La2Y3Co [P-1] / r2SCAN / net moment: 0.0 μB/atom